First-principles data

hexagonal W2TeS3 (P-6m2) by r2SCAN+rVV10 => ⟨V_Bader⟩(W) 13.7 Å3, ⟨V_Bader⟩(Te) 26.3 Å3, ⟨V_Bader⟩(S) 21.6 Å3
cubic Cs2HgPo (Fm-3m) by r2SCAN+rVV10 => ⟨V_Bader⟩(Cs) 38.9 Å3, ⟨V_Bader⟩(Hg) 43.0 Å3, ⟨V_Bader⟩(Po) 60.6 Å3